{"formula": "orthorhombic Ru₃Mo₂NiCu₂", "sg": "C222", "xc": "SCAN", "remark": "doubtful: it includes the strain energy of another functional's geometry", "ΔH_f [eV atom⁻¹]": 0.15}
{"formula": "Zr₂AlC MAX phase", "xc": "rev-vdW-DF2", "ΔH_f [eV atom⁻¹]": -0.75}
{"formula": "WHfCSi", "sg": "R3m", "xc": "DFT-PBE", "ΔH_f [eV atom⁻¹]": -0.31}
{"formula": "tetragonal LaScAl₂O₆", "sg": "P4/mmm", "xc": "MACE-MPA-0 (machine-learned potential)", "ΔH_f [eV atom⁻¹]": -3.23}
{"formula": "orthorhombic CsAu₂Br₃", "sg": "Cmcm", "xc": "PET-OMAD-S (machine-learned potential)", "ΔH_f [eV atom⁻¹]": -0.62}
{"formula": "SnSSe", "sg": "P3m1", "case": "P3m1 order with 40% unlike pairs", "xc": "DFT (LDA)", "remark": "doubtful: it includes the strain energy of another functional's geometry", "ΔH_f [eV atom⁻¹]": -0.39}
{"formula": "orthorhombic MnFeNi₂P₂", "sg": "Pmn2₁", "xc": "DFT (LDA)", "remark": "doubtful: it includes the strain energy of another functional's geometry", "ΔH_f [eV atom⁻¹]": -0.56}
{"formula": "Ba2NiWS6", "sg": "Fm-3m", "xc": "DFT-PBEsol", "ΔH_f [eV atom⁻¹]": -1.04}
{"formula": "half-Heusler MgAuSn", "xc": "DFT-PBEsol", "ΔH_f [eV atom⁻¹]": -0.41}
{"formula": "tetragonal IrCu₂Al", "sg": "P4/mmm", "xc": "SCAN", "remark": "doubtful: it includes the strain energy of another functional's geometry", "ΔH_f [eV atom⁻¹]": -0.11}
{"formula": "rhombohedral Ge₃N₂", "sg": "R3m", "xc": "PET-OMat-S (machine-learned potential)", "ΔH_f [eV atom⁻¹]": 0.38}
{"formula": "ReB2-type RuB₂", "xc": "rev-vdW-DF2", "remark": "doubtful: it includes the strain energy of another functional's geometry", "ΔH_f [eV atom⁻¹]": -0.26}
{"formula": "tetragonal TiWN₂", "sg": "P4/mmm", "xc": "PET-OMat-S (machine-learned potential)", "ΔH_f [eV atom⁻¹]": -0.80}
{"formula": "hexagonal Ag₃Cu₂In", "sg": "P6̄m2", "xc": "DFT-PBE", "ΔH_f [eV atom⁻¹]": 0.12}
{"formula": "rhombohedral HfCo₃", "sg": "R3̄m", "xc": "DFT-r2SCAN", "ΔH_f [eV atom⁻¹]": -0.12}
{"formula": "rhombohedral ScAlO₃", "sg": "R3c", "xc": "DFT (LDA)", "ΔH_f [eV atom⁻¹]": -3.69}